First-principles data

Calculations on the Ge–H bond-breaking reaction between the OH⁻ anion and the Ge model cluster GeH(GeH3)F-H with water as solvent (3 added explicit waters, c(etchant) = 1 mol/L, along the associative path) with LC-ωPBE-D3(BJ)/SMD//B3LYP-D4 (remark: this method missed its lab check; the change with temperature is unreliable; rough, as its top isn't a saddle; ωB97M-V's barriers for Ge and SiGe are far above those from measured etch rates) yield a decadic logarithm of the Eyring–Polanyi rate per bond in s⁻¹ at 80 °C with etchant at 1 mol dm⁻³ of -3.9.